Calculated properties

Q: What does HSE06 on r2SCAN+rVV10 geometries give for a free-standing (010) slab of polar orthorhombic (Pca21) Hf0.5Zr0.5O2 with 2 cation layers (both faces modified, each with 2 × (2 F replacing one O) per 27 Å² cell, Hf and Zr occupying alternate planes, polar along c) (remark: not checked against measurements; it may have no barrier to the lower form; only metastable)?
A: The surface energy (mean of both faces, relative to the crystal and free HF and H2O at 0 K) is -0.89 J/m2, the E_form referenced to monoclinic P21/c bulk and free molecular HF and H2O at 0 K is -673.2 meV per cation and the abs(E_vac(top face) − E_vac(bottom face)) is 0.00 eV.

Q: What does LDA on r2SCAN+rVV10 geometries give for a freestanding (-101)-oriented monoclinic ZrO2 (P21/c) thin film with a thickness of 8 cation layers (pristine surfaces, ε_biaxial = -3%) (remark: not checked against measurements)?
A: The surface energy (mean of both faces, relative to the equally strained crystal) is 1.58 J/m2, the total energy referenced to the zero-strain bulk monoclinic phase (space group P21/c) is 431.0 meV per cation, the parent-crystal energy at the film's strain, referenced to the bulk monoclinic P21/c phase at zero strain is 20.7 meV per cation and the abs(E_vac(top face) − E_vac(bottom face)) is 0.00 eV.

Q: What does r2SCAN+rVV10 give for a freestanding (010)-oriented monoclinic HfO2 (P21/c) thin film with a thickness of 8 cation layers (clean surface) (remark: not checked against measurements)?
A: The surface energy (mean of both faces) is 1.82 J/m2, the E − E(bulk monoclinic P21/c) is 373.5 meV per cation and the abs(E_vac(top face) − E_vac(bottom face)) is 0.00 eV.